First-principles data

1. FeMn3PtNi3 (space group P-4m2, tetragonal): DFT (PBEsol) magnetic moment 1.75 μ_B/atom